First-principles data

| Crystal | Functional | C-C distance in the transition state (breaking bond) [Å] | Magnitude of the transition state's imaginary frequency (rigid slab) [cm-1] | Net Bader charge on the adsorbate in the transition state [e] | Zero-point correction to the forward barrier [eV] |
|---|---|---|---|---|---|
| scission of surface-bound CHCHC into surface-bound CHC and CH on Ru(0001) | rev-vdW-DF2 | 1.89 | 357 | -1.02 | -0.10 |